Simulation summary

At the TASK level, V_Si near the fully strained Si<sub>0.5</sub>Ge<sub>0.5</sub>/Si(001) heterointerface (4.9 Å deep in Si<sub>0.5</sub>Ge<sub>0.5</sub> from interface 1, site coordinated by 2 Ge and 2 Si) (remark: one site in one model; the same calculation in HSE06 missed its lab check) shows a Fermi level position above the Si<sub>0.5</sub>Ge<sub>0.5</sub> VBM where the stable charge state changes between 0 and -1 of 0.23 eV and a Fermi level position above the Si<sub>0.5</sub>Ge<sub>0.5</sub> VBM where the stable charge state changes between -1 and -2 of 0.51 eV.